DFT-r2SCAN gives U2O3(AsO4)(PO4) in I-4m2 a formation energy from the elements of -2.57 eV per atom. DFT-r2SCAN gives NiHfS2 in P6_3mc a calculated density of 7.47 g/cm^3 and a cohesive energy Ec of 5.54 eV per atom.